Simulation summary

## Ba4Sb4S11 [Pnnm]
the study of doping limits (r²SCAN+rVV10, against HSE06's band edges) results
n-type dopability limit below the conduction-band minimum (CBM): 0.918 eV

## CaGa2O4 [P2_1/c], silver substitutional on gallium
r²SCAN, against HSE06's band edges results
donor transition level below the conduction band minimum: 3.79 eV
acceptor level above the VBM: 2.54 eV
depth ΔE of the deepest defect level from the closer of Ec and Ev: 2.34 eV